{"formula": "MoSnPt2Se8", "sg": "P2/m", "xc": "DFT-HSE06", "remark": "doubtful: it includes the strain energy of another functional's geometry", "formation enthalpy [eV per atom]": -0.35}
{"formula": "ScAs3Se6", "sg": "R3m", "xc": "r2SCAN+D3(BJ)", "formation enthalpy [eV per atom]": -0.55}
{"formula": "In3AlN3As", "sg": "P3m1", "xc": "PET-OMat-S (machine-learned potential)", "formation enthalpy [eV per atom]": -0.10}
{"formula": "TiNb3Co4Ni2Al2", "sg": "Cm", "xc": "SevenNet-l3i5 (machine-learned potential)", "formation enthalpy [eV per atom]": -0.35}